Calculated properties

otherwise H-passivated Si(001)-(2×1) surface, band of the rock of GeH3 bonded to Ge (4 modes per cell) at the reacting site after the step Ge2H6(g) → GeH3* + GeH3* (at neighbouring atoms of two dimers in one row (bare Ge and bare Ge)), 2.4 nm² cell
functional: rev-vdW-DF2
remark: the product may have lower forms
harmonic wavenumber (intensity-weighted mean): 441 cm-1

alpha-quartz silica, C on the O site neighboring C on the Si site, charge 0, C1 symmetry, local vibrational mode: the 3rd highest of 3, in a phonon gap
functional: HSE06 at r2SCAN's lattice
remark: its lab check passed, but had no case like this
harmonic wavenumber: 948 cm-1